PBEsol on r2SCAN geometries gives one impact of a neutral 25 eV Br atom on bare monoclinic HfO2(-111) (incident along the normal, aimed at a point 0.1 Å from the highest Hf atom, on a line that passes 1.69 Å from O at the top and 0.10 Å from Hf 0.9 Å below the top, slab at 0 K, at the moment of the greatest force on the projectile) (remark: not checked against measurements; one trajectory, not a mean) a potential energy referenced to the undisturbed surface and a distant projectile of 16.80 eV.